Calculated properties

crystal	symmetry	functional	hole mass (along b) [m_e]	hole mass (at 4° from c) [m_e]	hole mass (at 4° from the normal to the bc plane) [m_e]
KGeVTe3	P21/m	r²SCAN+rVV10	0.39	1.2	4.9